DFT results

* iPr-amd adsorbed on Al/Cu-terminated θ-CuAl2(101), iPr-amd: N,N'-diisopropylacetamidinate: RPBE//rev-vdW-DF2 (remark: the same calculation in rev-vdW-DF2 missed its lab check) ΔEf (vs. CH4(g), NH3(g), H2(g)) 8.27 eV
* uncoated beta-Ga2O3(010), ordered monolayer of the alcohol C12H26O (R-OH → RO* + H*, R = dodecyl, H* on a surface anion): r2SCAN+rVV10 on rev-vdW-DF2 geometries (remark: not checked against measurements; the uncoated surface has a lower, rebuilt form; a small difference, which magnifies errors; at one density or more, includes a rearrangement of the surface) grafting energy per additional molecule between grafting densities of 1.46 and 2.91 nm⁻² (negative = favourable) -2.7 eV
* bare diamond(001) (2×1) surface, neutral Si atom on C's site, 1.01 nm² supercell: HSE06-D3(BJ)//r2SCAN+rVV10 (remark: r2SCAN+rVV10 missed its lab check; its electronic state is in doubt) third-layer segregation energy between the dimer rows, referenced to the ninth layer, negative if favourable -2.04 eV
* Mo(110) with half a monolayer of O adsorbed at three-fold hollows in a (2×1) pattern, N atom (in C9H17HfN2; bonded to 2 C and Hf) of reacted HfCp(NMe2)3 (split into C9H17HfN2 (on Mo and O) and C2H6N (on Mo)), surface coverage 0.89 nm⁻²: r2SCAN ΔSCF on r2SCAN+rVV10 geometries (remark: not checked against measurements; other products may be lower) initial-state part of the N 1s shift (relative to N bonded to 2 C and Hf in gaseous HfCp(NMe2)3, a mean over 3 such atoms, after adding the adsorbate-free surface's work function) 1.73 eV
* hydroxylated monoclinic HfO2(-111) with 2.3×10¹⁴ cm⁻² terminal and 2.3×10¹⁴ cm⁻² bridging OH groups, reaction O-H* + VO(OiPr)3 → O-VO(OiPr)2* + iPrOH (first ligand exchange), 1.31 nm² supercell: r2SCAN+rVV10 (remark: this method missed its lab check on barriers) activation barrier relative to the adsorbed state 0.46 eV, saddle-point energy relative to the separated reactants -2.25 eV
* cubic diamond (C), substitutional yttrium impurity, charge +2, spin 3/2, about C3v symmetry, nucleus: C with 4 C at 1.52 to 1.54 Å, 3.62 Å from the atom with the most spin, mean of 3 alike: r2SCAN on HSE06 geometries (remark: the ground state is unsure; in a test radical the isotropic part was over 25% off the all-electron value) ¹³C isotropic hyperfine parameter a_iso 4.51 MHz, b(¹³C) (where A∥ = a + 2b) 0.79 MHz
* inner-sphere complex formation in water ([Co(H2O)6]³⁺ + Br⁻ ⇌ [CoBr(H2O)5]²⁺ + H2O): r2SCAN-D4/SMD//B3LYP-D4 with 12 explicit outer waters (remark: the same calculation in ωB97M-V/SMD missed its lab check; the method's mean absolute error on like measurements is 2.9 log units; a species may have a lower form) base-10 logarithm of the binding constant K at 25 °C -0.1
* Ru(0001)-p(2×2)-O (θ = 1/4, hcp sites), Si atom (bonded to 2 H and 2 N) of intact adsorbed SiH2(NHtBu)2, surface coverage 0.57 nm⁻²: RPBE ΔSCF on r2SCAN+rVV10 geometries (remark: not checked against measurements; at best metastable, as a reacted form is lower) core-level Si 2p3/2 binding-energy shift (relative to Si bonded to 2 H and 2 N in gaseous SiH2(NHtBu)2, after adding the adsorbate-free surface's work function) -0.40 eV